Computed values

Crystal, Space group, System, Method, Remark, Result
splitting of chemisorbed or physisorbed CH₃NH into CH₃* + NH* on aluminum-terminated θ-CuAl₂(001), -, -, harmonic transition-state theory on rev-vdW-DF2, this method missed its lab check on barriers, "log₁₀ of the forward rate constant k_f (s⁻¹) at 200 °C -4.2; log₁₀ of the forward rate constant k_f (s⁻¹) at 300 °C -1.0; log₁₀ of the forward rate constant k_f (s⁻¹) at 400 °C 1.3; log10 of the reverse rate constant in s⁻¹ at 300 °C, per site at unit coverages -10.5"
gaseous SiMe(OEt), -, name: ethoxo(methyl)silicon, ωB97M-V//ωB97X-D3(BJ), -, RMS radius of the orbital vacated by vertical ionization 1.7 Å
H-covered Si(111), -, "reaction GaCl3(g) + H* → GaCl2* + HCl(g) (exchange with a surface group; the two bonds swap partners) at a surface Si atom, 1.15 nm² cell", r²SCAN+rVV10, -, "d(Ga-Si) of the new bond, product 2.37 Å"
charge-compensated Mg-doped tetragonal HfO₂ (P42/nmc) with Mg on 3.12% of cation sites and vacancies on 1.56% of O sites, -, "epitaxial constraint: polar phase (111), biaxial strain +1%, orientation of lowest energy for this phase, 1 SQS, Hf₃₁MgO₆₃", r²SCAN+rVV10, "the tetragonal cell is distorted, and is tetragonal only on average", ECN of Mg 5.5; mean interatomic distance from Mg to its bonded neighbors 2.111 Å; ECN of Hf 6.5; mean interatomic distance from Hf to its bonded neighbors 2.129 Å; ECN of O 3.3; mean interatomic distance from O to its bonded neighbors 2.130 Å
α-Al₂O₃, "R-3c, no. 167", "substitutional Fe on the Al site (Fe_Al), net magnetization 2 μB (q = +1), 3 μB (q = 0), metastable geometry for q = 0", HISS, a lower electronic state was found; such values missed their lab check, "reorganisation energy λ for q = +1, starting at the q = 0 equilibrium geometry 1.31 eV; S (q = +1, from the q = 0 geometry) 17; 1D effective phonon energy ħΩ, charge +1, +1/0 CCD 67 meV; reorganisation energy λ for q = 0, starting at the q = +1 equilibrium geometry 1.55 eV; S (q = 0, from the q = +1 geometry) 20; 1D effective phonon energy ħΩ, charge 0, +1/0 CCD 69 meV"
"EtOH adsorbed on GaN(0001), with NH2 on three in four of the top Ga atoms and NH3 on the rest", -, "non-dissociative adsorption, θ = 0.95 nm⁻²", r²SCAN+rVV10, the slab has an unscreened polarization field, "adsorbate charge state from Bader charge analysis (net charge, electron gain negative) -0.05 e; vacuum-level change caused by the adsorbate 0.18 eV"
Sn_Al defect 4.3 Å beneath the Al/Rh-terminated (110) surface of RhAl, -, -, r²SCAN+rVV10 on rescaled rev-vdW-DF2 geometries, the same calculation in rev-vdW-DF2 missed its lab check on pure metals, "energy change on replacing one aluminum atom with tin (source: solid α-tin, sink: solid aluminum) 2.22 eV"
neutral Rh atom interacting with a neutral Os atom in vacuum, -, "pair energy minus the sum of the isolated-atom energies, lowest state found", scalar-relativistic CCSD(T), "not checked against measurements; less sure, as one determinant describes the pair poorly", interaction energy at a separation of 1 Å 240.5 eV
"indium zinc oxide (amorphous, 1 In per 5 Zn)", -, "O atom (bonded to 1 In and 3 Zn; 3.12 Å from the defect) at interstitial H (charge -1; as H on metal; nearest metals Zn at 1.6 Å, In at 2.1 Å, Zn at 2.6 Å, Zn at 3.2 Å and Zn at 3.2 Å)", r2SCAN, such values missed their lab check; a learned potential made the glass; usually not the lowest form at this charge, oxygen-17 quadrupolar coupling C_Q -1.50 MHz; EFG tensor asymmetry 0.45
SiZr, "Cmcm, no. 63", substitutional Cl (Cl_Si) in the off-centre configuration, r2SCAN, -, "point-defect relaxation volume from a 192-site supercell calculation 7.2 Å³; minimum interatomic distance between the defect atom and Zr 2.36 Å; Δr(Cl), displacement of the defect atom from the site centre 0.69 Å; Bader charge of the Cl defect atom -1.01 e"
gaseous ReCl3, -, name: rhenium trichloride, ωB97X-D3(BJ), -, Hirshfeld charge on Re 0.47 e; least positive Hirshfeld partial charge among the chlorine atoms -0.16 e; highest Hirshfeld charge on any Cl atom -0.15 e; Hirshfeld atomic spin population of rhenium 3.36; minimum Hirshfeld spin population on any Cl atom 0.17; maximum Hirshfeld spin population on a single Cl atom 0.23
the reaction HCN* → CH* + N* on Ru(0001) precovered with 9.8 CH per nm², -, 1.02 nm² cell, r²SCAN+rVV10//rev-vdW-DF2, the same calculation in rev-vdW-DF2 missed its lab check on clean surfaces' barriers; any barrier to entering the layer is left out, TS energy vs. gas-phase reactant -0.73 eV